First-principles data

compound & symmetry & method & lowest optical-branch frequency at the BZ center (negative for an imaginary mode) [cm-1] \\
\hline
Zn$_{3}$S$_{2}$Te & Imm2 & PBEsol & 64.09 \\